{"formula": "MgIn2Br3Cl", "sg": "Immm", "xc": "r2SCAN+rVV10 shifted to the HSE06 gap", "refractive index at long wavelengths": 2.13, "electronic permittivity": 4.55, "refractive index at 589 nm": 2.24, "birefringence at long wavelengths": 0.041, "birefringence at 589 nm": 0.039, "Abbe number": 13}
{"formula": "RaLa2PdO5", "sg": "P4/mbm", "xc": "r2SCAN shifted to the HSE06 gap", "refractive index at long wavelengths": 2.16, "electronic permittivity": 4.68, "refractive index at 589 nm": 2.22, "birefringence at long wavelengths": 0.054, "birefringence at 589 nm": 0.067, "Abbe number": 28}
{"formula": "CsK₂PdF₅", "sg": "#127", "xc": "r2SCAN shifted to the HSE06 gap", "refractive index at long wavelengths": 1.54, "electronic permittivity": 2.38, "refractive index at 589 nm": 1.56, "birefringence at long wavelengths": 0.024, "birefringence at 589 nm": 0.026, "Abbe number": 60}
{"formula": "PbHgF₆", "sg": "#148", "xc": "r2SCAN shifted to the HSE06 gap", "refractive index at long wavelengths": 1.66, "electronic permittivity": 2.75, "refractive index at 589 nm": 1.70, "birefringence at long wavelengths": 0.030, "birefringence at 589 nm": 0.034, "Abbe number": 23}
{"formula": "KYCdBr₆", "sg": "#163", "xc": "r2SCAN+rVV10 shifted to the HSE06 gap", "refractive index at long wavelengths": 1.81, "electronic permittivity": 3.27, "refractive index at 589 nm": 1.85, "birefringence at long wavelengths": 0.021, "birefringence at 589 nm": 0.025, "Abbe number": 27}
{"formula": "RbPbBr₂Cl", "sg": "#140", "xc": "r2SCAN+rVV10 shifted to the HSE06 gap", "refractive index at long wavelengths": 1.97, "electronic permittivity": 3.88, "refractive index at 589 nm": 2.08, "birefringence at long wavelengths": 0.052, "birefringence at 589 nm": 0.066, "Abbe number": 9.9}
{"formula": "CsCuS", "sg": "#62", "xc": "r2SCAN+rVV10 shifted to the HSE06 gap", "refractive index at long wavelengths": 2.01, "electronic permittivity": 4.05, "refractive index at 589 nm": 2.17, "birefringence at long wavelengths": 0.331, "birefringence at 589 nm": 0.570, "onset of direct absorption at 1 per μm [eV]": 2.54}
{"formula": "TiVSe₂I₂", "sg": "#44", "xc": "r2SCAN+rVV10 shifted to the HSE06 gap", "refractive index at long wavelengths": 2.75, "electronic permittivity": 7.57, "refractive index at 589 nm": 3.27, "birefringence at long wavelengths": 0.114, "birefringence at 589 nm": 0.523, "onset of direct absorption at 1 per μm [eV]": 1.53}
{"formula": "Li₂CaAt₄", "sg": "#12", "xc": "r2SCAN shifted to the HSE06 gap + spin-orbit coupling", "refractive index at long wavelengths": 2.18, "electronic permittivity": 4.75, "refractive index at 589 nm": 2.32, "birefringence at long wavelengths": 0.015, "birefringence at 589 nm": 0.020, "onset of direct absorption at 1 per μm [eV]": 2.84}
{"formula": "Ba₄As₂S", "sg": "#122", "xc": "r2SCAN+rVV10 shifted to the HSE06 gap", "refractive index at long wavelengths": 2.73, "electronic permittivity": 7.43, "refractive index at 589 nm": 3.37, "birefringence at long wavelengths": 0.080, "birefringence at 589 nm": 0.336, "onset of direct absorption at 1 per μm [eV]": 1.83}
{"formula": "Cs2BaThS4", "sg": "P2/m", "xc": "r2SCAN+rVV10 shifted to the HSE06 gap", "refractive index at long wavelengths": 2.10, "electronic permittivity": 4.39, "refractive index at 589 nm": 2.19, "birefringence at long wavelengths": 0.085, "birefringence at 589 nm": 0.105, "Abbe number": 15}
{"formula": "ordered KBr₀.₆₂₅Cl₀.₃₇₅", "sg": "#166", "xc": "r2SCAN+rVV10 shifted to the HSE06 gap", "refractive index at long wavelengths": 1.59, "electronic permittivity": 2.52, "refractive index at 589 nm": 1.61, "birefringence at long wavelengths": 0.001, "birefringence at 589 nm": 0.001, "Abbe number": 42}